borosilicate glass (BSG) with 4 B atoms per 15 Si atoms (Si₃₀B₈O₇₂ cell), reaction Si-O + HCl → Si-Cl + H-O of one molecule with one Si-O bond, site selected as typical, Si–O distance 1.62 Å, first shell of 4 O for the attacked Si and 2 Si for the leaving O, Si–O–Si = 130°; r2SCAN+rVV10 (remark: this method missed its lab check on reaction energies; the glass is a bond-switching model); reaction Gibbs energy at 25 °C and 1 bar partial pressure of each gas: 1.32 eV; reaction Gibbs energy at 400 °C and 1 bar partial pressure of each gas: 1.90 eV; reaction Gibbs energy at 900 °C and 1 bar partial pressure of each gas: 2.64 eV